Calculated properties

| compound | case | functional | remark | result |
|---|---|---|---|---|
| uncovered (0001) face of titanium | C atom (in C5H7O; bonded to H and 2 C, and to Ti of the surface) of reacted acetylacetone (enol) (split into C5H7O (on Ti), O (on Ti) and H (on Ti)), adsorbed at a surface density of 0.84 × 10¹⁴ per cm² | r2SCAN+rVV10 | other products may be lower | C–H bond length 1.09 Å; lower end of the C–C bond-length range 1.40 Å; longest C-C bond distance 1.45 Å; carbon–titanium bond distance to the surface 2.29 Å; height h above the top non-H atom of the adsorbate-free slab 2.3 Å |
| free-standing HfO<sub>2</sub> slab (parent phase: monoclinic P21/c, orientation: (001), cation layers: 6) | 2×1, no adsorbates, 1 Mg_Hf + 1 V_O / 53 Å², dopants mid-film | r2SCAN+rVV10 | not checked against measurements | ECN_av(Mg) 5.8; average Mg bond length 2.099 Å; average q<sub>Bader</sub>(Mg) 1.70 e; separation of the closest Mg–V_O pair 2.26 Å; average change in host bond vectors far from the dopant sites 0.05 Å |